{"formula": "Ta at the Σ13 symmetric tilt grain boundary of bcc Mo with boundary plane (431) and tilt axis [-111]", "case": "area per solute atom of 1.01 nm²", "xc": "PBEsol", "remark": "the same calculation in r2SCAN missed its lab check", "solute segregation energy to the lowest-energy site from a substitutional site in bulk Mo (negative if bound) [eV]": -0.21}
{"formula": "the (30-31)[1-210] symmetric tilt grain boundary in AlB2-type TiB2", "xc": "PBEsol + Landauer transport", "remark": "the same calculation in r2SCAN missed its lab check on pure metals' clean boundaries", "specific resistance [fΩ m²]": 3.95, "mean electron reflectance [%]": 57.4, "areal Landauer conductance [×10¹⁵ S/m²]": 0.1455}
{"formula": "non-crystalline InGaZnO4 formed by cooling at 270 kelvin per picosecond", "case": "Ga atom (bonded to 4 O; 3.69 Å from the defect) at interstitial H (charge -1; as H on metal; nearest metals Zn at 1.6 Å, Zn at 1.8 Å, In at 2.7 Å, Zn at 3.2 Å and Zn at 3.6 Å)", "xc": "r2SCAN", "remark": "such values missed their lab check; a learned potential made the glass; the structure isn't a minimum in HSE06; usually not the lowest form at this charge", "NQCC C_Q for Ga-71 [MHz]": 17.8, "ηQ": 0.70}
{"formula": "an O vacancy near the interface of nitrided SiO2 on the polar faces of 4H-SiC", "case": "3.9 Å into the amorphous SiO2 from interface 1, the Si face, (0001), of 4H-SiC against nitrided SiO2, at a site bonded to 2 Si", "xc": "TASK", "remark": "one site in one model; a metastable level in HSE06; not converged with the cell's size; the same calculation in HSE06 missed its lab check", "(+2/+1) charge transition level above the VBM of 4H-SiC [eV]": 0.45}
{"formula": "an isolated pair of neutral Al atoms", "case": "lowest electronic state found, spin-unrestricted", "xc": "scalar-relativistic r2SCAN", "spin-squared expectation value ⟨S²⟩ at 0.8 Å": 2.02, "spin-squared expectation value ⟨S²⟩ at 0.9 Å": 2.02, "spin-squared expectation value ⟨S²⟩ at 1 Å": 2.02, "spin-squared expectation value ⟨S²⟩ at 1.1 Å": 2.02, "spin-squared expectation value ⟨S²⟩ at 1.2 Å": 2.02, "spin-squared expectation value ⟨S²⟩ at 1.3 Å": 2.02}
{"formula": "rhodium", "sg": "Fm-3m", "case": "free-standing (110) nanofilm (thickness 1.21 nm), 9-atomic-layer slab, ordered O adsorption on the top side at 9.8 × 10¹⁴ atoms/cm², conduction along [1-10] at 300 K, site-projected within atomic spheres", "xc": "r2SCAN", "remark": "magnetic here, unlike the bulk, perhaps spuriously; functionals differ widely on its moments; another spin state competes", "fraction of the ballistic conductance carried by the adsorbed O atoms [%]": 2.5, "layer-resolved ballistic conductance fraction (layer 1 from the top) [%]": 10.6, "layer-resolved ballistic conductance fraction (layer 2 from the top) [%]": 13.0, "layer-resolved ballistic conductance fraction (layer 3 from the top) [%]": 11.3, "layer-resolved ballistic conductance fraction (layer 4 from the top) [%]": 9.9, "layer-resolved ballistic conductance fraction (layer 5 from the top) [%]": 10.5}
{"formula": "4H-SiC", "sg": "P63mc", "case": "N on C's site next to interstitial F, in its lowest form at each charge", "xc": "DD-r2SCAN", "remark": "the pair may not be bound; its two charges lie on unlike sites or axes; not checked against measurements", "(0/2+) level relative to the valence band maximum [eV]": 0.49, "linear pressure coefficient of ε(+2/0) − E_VBM [meV/GPa]": -4, "pressure coefficient of the (+2/0) transition level relative to the conduction band, as depth below the CBM [meV/GPa]": 7}
{"formula": "ABC-type thermal ALD of IrSi (A = IrCl(CO)3, B = SiH4, C = H2) on Si-terminated IrSi(011) (cell axes b < a < c)", "case": "doses: 10 Pa for 2 s then 100 Pa for 10 s then 100 Pa for 10 s, with 5 s purges", "xc": "a mean-field microkinetic model on r2SCAN+rVV10//rev-vdW-DF2 (worse than guessing on published processes)", "remark": "this model missed its lab check; growth from the precursor alone may be false; the model has no sink for the precursor's carbon, so any that stays limits growth; some by-products' volatility is assumed; no growth of IrSi, with solid C favoured; that may be false, as this functional puts deposition too far uphill; not yet steady", "net per-cycle Ir growth at 100 °C [atoms/nm²]": 0.00, "net per-cycle Si growth at 100 °C [atoms/nm²]": 0.00}
{"formula": "H12Si108 model of a-Si:H with 10% H", "case": "reaction Si-H + HF → Si-F + H2 of one molecule with one Si-H bond, at one 1.5 Å bond picked as typical, with the attacked Si bonded to H at 1.50, Si at 2.30, Si at 2.30 and Si at 2.36 Å, and the leaving H to 1 Si, at the transition state", "xc": "r2SCAN+rVV10", "remark": "a learned potential made the glass", "imaginary vibrational frequency with the remaining glass atoms frozen [cm⁻¹]": 914, "r(Si_attacked–H_leaving) [angstrom]": 1.74, "r(Si_attacked–F_molecule) [angstrom]": 2.11, "r(F_mol···H_transferred) [angstrom]": 1.24, "distance of the transferred hydrogen atom from the leaving hydrogen atom [angstrom]": 0.94}
{"formula": "gas-phase dissociative electron attachment e⁻ + (CH2SiH2)2 → C2H7Si2⁻ (SMILES [CH]1[SiH2]C[SiH2]1) + H", "case": "parent molecule: 1,3-disilacyclobutane", "xc": "ωB97M-V//ωB97X-D3(BJ)", "remark": "not checked against measurements", "thermodynamic threshold energy at 0 K [eV]": 2.39}
{"formula": "zinc-blende-type AlN alloyed with Ca and V at cation fractions of 4.17% and 2.08%, respectively", "case": "cell and ions relaxed to zero stress, single Al45Ca2VN48 SQS cell", "xc": "r2SCAN+rVV10", "remark": "not checked against measurements", "a lattice parameter [angstrom]": 4.403}
{"formula": "subsurface interstitial O under the Al-terminated Al3Ta(110) surface", "case": "the most weakly bound atom of an adsorbed layer of 10.0 O atoms/nm² (7 per cell), with the others left on the surface, most stable site 2.15 to 5 Å deep", "xc": "rev-vdW-DF2", "maximum host-atom displacement induced by all O atoms in the cell [angstrom]": 1.36, "E_strain of the host lattice (whole cell, due to all O atoms) [eV]": 3.10}
{"formula": "fluorinated rutile SnO2(110), with 9.3 F per nm²", "case": "reaction Sn* + F* + CH3OH(g) → Sn(OCH3)* + HF(g) at a top Sn atom (originally bonded to 5 O and 1 F), 1.29 nm² cell", "xc": "HSE06-D3(BJ)//r2SCAN+rVV10", "remark": "not checked against measurements; a state may be metastable; sensitive to the slab's thickness", "reaction energy ΔE for taking up the ligand [eV]": 0.17}
{"formula": "2×1-reconstructed Si(100) with each dimer atom terminated by one H", "case": "reaction Si-H* + SiPh(OMe)3 → Si-SiPh(OMe)2* + MeOH (ligand exchange on a hydrogen-ended surface), 1.18 nm² slab cell", "xc": "HSE06-D3(BJ)//r2SCAN+rVV10", "remark": "not checked against measurements", "adsorption energy of the reactant before it reacts (negative values mean binding) [eV]": -0.69, "E(separated products) − E(separated reactants) [eV]": 0.25, "E_rxn with the gaseous product still adsorbed, relative to the separated reactants [eV]": -0.06, "ΔE_des of the gaseous product [eV]": 0.32}
{"formula": "amorphous In-Ga oxide (In:Ga = 3:1)", "case": "In atom (neighbours O at 2.09, 2.13, 2.19, 2.28, 2.36 and 2.38 Å; nearest metal In at 3.10 Å; 4.92 Å from the defect) at an O vacancy (charge +1; the missing O was bonded to 1 In and 2 Ga; nearest metals Ga at 1.7 Å, In at 2.1 Å, Ga at 2.1 Å, Ga at 3.2 Å and In at 3.2 Å)", "xc": "LAK on r2SCAN geometries", "remark": "a learned potential made the glass; this form is never the stable one in HSE06", "spin-up minus spin-down s-electron count in the atomic PAW sphere [electrons]": 0.003, "spin-up minus spin-down p occupancy of the atom's PAW sphere [electrons]": 0.002, "local d spin magnetization in the PAW sphere [electrons]": 0.000}
{"formula": "one Pd atom adsorbed on a freestanding 1H-MoS2 monolayer bearing one upper-surface V_S, at 4% biaxial tension", "case": "where the adatom comes to rest from above, 2D periodic sheet model with 80 atoms", "xc": "r2SCAN+rVV10", "HOMO energy relative to the vacuum level on the atom's side [eV]": -5.74, "E_LUMO − E_vac (atom side) [eV]": -4.93}
{"formula": "the reaction MoNBr3* → MoBr3* + N* on Mo/N-terminated β-Mo2N(001)", "xc": "r2SCAN+rVV10//rev-vdW-DF2", "remark": "the same calculation in rev-vdW-DF2 missed its lab check; the barrier may be far too high, as the path may not begin at the reactant's lowest pose; a reactant or product has no intact minimum", "activation energy from the adsorbed reactant [eV]": 1.51}
{"formula": "SiClCH3 adsorbate on the silicon-terminated (111) face of TiSi2 in the C54 structure", "xc": "r2SCAN+rVV10//rev-vdW-DF2", "remark": "the same calculation in rev-vdW-DF2 missed its lab check", "reaction energy of formation from gaseous CH4, SiH4, HCl and H2 [eV]": -1.12}
{"formula": "gas-phase dissociative electron attachment e⁻ + RuCpMe(CO)2 → RuCp(CO)2 + CH3⁻", "xc": "B2GP-PLYP-D3(BJ)//ωB97X-D3(BJ)", "remark": "not checked against measurements", "thermodynamic threshold energy at 0 K [eV]": 2.47}
{"formula": "reaction Ta(CH3)3Cl2(g) + 2 Si3H8(g) → TaSi2(s) + SiCl2(g) + 3 SiH3CH3(g) + 7/2 H2(g)", "xc": "CCSD(T) with measured sublimation enthalpies and rev-vdW-DF2's formation energy of the solid", "reaction enthalpy at 298 K [eV]": -2.92}
{"formula": "HfSiO4", "sg": "I41/amd", "case": "Ga migration by the interstitial mechanism, path: the lowest for long-range travel along one line, charge +1", "xc": "HSE06", "remark": "not checked against measurements", "migration energy [eV]": 0.13, "activation volume for migration (positive when the barrier increases with pressure) [Å^3]": 1.5, "rate of change of the diffusion barrier with equibiaxial tensile strain in the (001) plane [meV/%]": -52, "dE_m/dε (uniaxial stress ∥ [100], tensile ε > 0) [meV/%]": -25}
{"formula": "tantalum hemicarbide", "sg": "P-3m1", "case": "neutral Ta-site vacancy (V_{Ta})", "xc": "optB86b-vdW on r2SCAN geometries", "remark": "not checked against measurements", "formation energy referenced to bulk Ta [eV]": 5.49}
{"formula": "gas-phase reaction Ru(acac)2(cod) + NH3 → Ru(NH2)(acac)(cod) + Hacac", "case": "acac: acetylacetonato, cod: 1,5-cyclooctadiene", "xc": "ωB97M(2)//PBE0-D3(BJ)", "remark": "not checked against measurements", "298 K reaction enthalpy [kJ mol⁻¹]": 134.9}
{"formula": "atomic N adsorbed on bare Al(111)", "case": "coverage 0.91 per nm²", "xc": "rev-vdW-DF2", "shortest adsorbate–surface N–Al distance [angstrom]": 1.84}
{"formula": "gaseous N2H4", "case": "name: hydrazine", "xc": "ωB97M-V//ωB97X-D3(BJ)", "N 2p character of the orbital vacated on vertical ionization [%]": 88, "H 1s character of the orbital vacated on vertical ionization [%]": 6, "N 2s character of the orbital vacated on vertical ionization [%]": 6, "RMS radius of the orbital vacated by vertical ionization [angstrom]": 1.3}
{"formula": "gas-phase dissociative electron attachment e⁻ + Ge(vinyl)2 → Ge(vinyl)⁻ + C2H3", "xc": "PBE0-D3(BJ)//ωB97X-D3(BJ)", "remark": "not checked against measurements", "thermodynamic threshold energy at 0 K [eV]": 2.02}
{"formula": "pseudomorphic Cu on Au(100)", "case": "1 monolayer", "xc": "r2SCAN+rVV10", "work function (WF) [eV]": 4.29, "min. distance, first deposited layer to substrate gold atoms [angstrom]": 2.59, "Bader charge per atom in the first layer [e]": 0.22, "magnitude of the Hirshfeld spin moment per top-layer atom [Bohr magnetons]": 0.00, "d-band center (εd) of the topmost layer relative to EF [eV]": -2.15}
{"formula": "beta-Ga2O3", "sg": "C2/m", "case": "Zn on Ga's site, charge 0, spin 1/2, on the Ga site with 4 O at a mean 1.84 Å, about Cs symmetry, nucleus: Ga with 6 O at 1.92 to 2.08 Å, 2.05 Å from the atom with the most spin, mean of 2 alike", "xc": "HSE06", "remark": "the isotropic part lacks core polarization", "⁶⁹Ga isotropic hyperfine coupling [MHz]": -51.3, "Ga-69 dipolar hyperfine constant A_dip (A∥ = A_iso + 2A_dip) [MHz]": -0.62}
{"formula": "amorphous oxide with a metal composition of In:Ga:Zn = 1:4:1", "case": "O atom (bonded to 1 In and 2 Ga; 2.80 Å from the defect) at an O vacancy (charge +2; the missing O was bonded to 1 In and 2 Ga; nearest metals Ga at 2.1 Å, Ga at 2.3 Å, Ga at 2.5 Å, In at 2.9 Å and Ga at 2.9 Å)", "xc": "LAK on r2SCAN geometries", "remark": "such values missed their lab check; a learned potential made the glass", "¹⁷O quadrupole coupling constant (C_Q) [MHz]": 4.78}
{"formula": "3C-SiC (F-43m) at a substitutional Bi doping level of 7.6×10²⁰/cm³ (1.56% of C sites)", "case": "non-SOC calculation, ordered array of neutral impurities, host at its undoped r2SCAN lattice constants", "xc": "LAK on r2SCAN geometries", "remark": "not checked against measurements; the valence band edge is ill-defined", "computed mean energy of the second-lowest impurity band in the gap (above the valence band edge) [eV]": 0.45, "computed bottom of the second-lowest impurity band in the gap (above the valence band edge) [eV]": 0.27, "computed top of the second-lowest impurity band in the gap (above the valence band edge) [eV]": 0.61, "filling of the second-lowest impurity band in the gap [%]": 100, "share on Bi of the second-lowest impurity band in the gap [%]": 27, "share on Bi's neighbors of the second-lowest impurity band in the gap [%]": 14}
{"formula": "LiIr", "sg": "P-6m2", "case": "(11-20) top surface, current in that plane and perpendicular to [0001], single crystal with fully diffuse surfaces", "xc": "r2SCAN + a Boltzmann size-effect model", "remark": "not checked against measurements; its bulk resistivity comes from a calculation that missed its lab check", "295 K resistivity of a square nanowire, 5 nm × 5 nm cross-section [μΩ·cm]": 13.7, "295 K resistivity of a square nanowire, 10 nm × 10 nm cross-section [μΩ·cm]": 9.93, "295 K resistivity of a square nanowire, 20 nm × 20 nm cross-section [μΩ·cm]": 8.05}
{"formula": "bare TiN(100) surface", "case": "(benzene)(1,3-cyclohexadiene)ruthenium adsorbed on a full inhibitor layer of butanethiol (bound by BuSH → C4H9S* + ½ H2; 5.6 per nm²), less one molecule per cell,, lateral cell area: 1.78 nm²", "xc": "r2SCAN+rVV10", "remark": "the reference layer relaxed to a lower form", "shortest H···H distance between the molecule and an inhibitor [angstrom]": 2.19, "height of the precursor Ru atom above the topmost heavy atom of the undisturbed layer [angstrom]": 2.5, "adsorbate net charge from Bader analysis [e]": 0.01}